Simulation summary

Q: What does PBEsol ΔSCF on r2SCAN+rVV10 geometries give for an Al atom (bonded to 3 Br) of gaseous aluminium tribromide (AlBr3) (isolated molecular species) (remark: its lab check passed, but lacked some of these elements)?
A: The core-level Al 2p3/2 binding-energy shift (relative to Al bonded to 3 Cl in gaseous AlCl3) is -0.36 eV.

Task: estimate the HSE06 ΔSCF on r2SCAN+rVV10 geometries result for a surface Al atom (bonded to 4 O, and to C of the adsorbate; 1.4 Å below the adsorbate-free surface's top heavy atom) beside reacted C2H2 (turned into C2H3O (with OH from the slab, on Al)) on non-crystalline Al<sub>2</sub>O<sub>3</sub> carrying 7.2 OH per nm² of surface (adsorption density 0.90 nm⁻²) (remark: one small patch, and a learned potential made the glass; the surface is metastable, as it has a lower form; other products may be lower).
Answer: core-level Al 2p3/2 binding-energy shift (relative to the substrate's own line) -0.08 eV